According to SevenNet-0 (machine-learned potential), WV2CrN4 in P-3m1 has a lowest optical phonon at the zone centre (negative if imaginary) of -91.85 cm⁻¹.
According to PET-OMat-S (machine-learned potential), ZnHg3Se4 in P-43m has a volume of 28.9 Å³/atom.
At the PBEsol level, CoCuAl2 in P4/mmm shows a volume of 12.1 Å³/atom.
According to r2SCAN, CdNb in Pmma, no. 51 (+0.5% biaxial strain parallel to (001)) has a theoretical band gap of 0.00 eV.
According to PBE, AuNi in C2/m, no. 12 (-3% biaxial strain parallel to (100)) has a density of states within about 0.2 eV of the Fermi level of 1.184 states/eV per atom, a spin polarisation near the Fermi level of -63.90 %, a largest spin moment on one atom of 0.479 μB, an energy relative to the unstrained cell of 26.27 meV/atom and a mean in-plane stress, positive in tension of -10.59 GPa.
At the HSE06 level, Ti2PbBaO6 in Pmm2, no. 25 (-1.5% biaxial strain parallel to (100)) shows a theoretical smallest direct gap of 4.008 eV.
According to r2SCAN, Ti2HfSr3O9 in P4/mmm, no. 123 (under biaxial strain of +1.6% in the (110) plane, other dimensions fixed) has a mean distance to the nearest neighbour of 2.151 Å, a shortest distance from Ti to its first shell of neighbours of 1.952 Å and a longest distance from Ti to its first shell of neighbours of 2.013 Å.
According to GW (G₀W₀@PBE), alpha-sodium hydroxide in Cmcm, no. 63 has a theoretical smallest direct gap of 5.624 eV.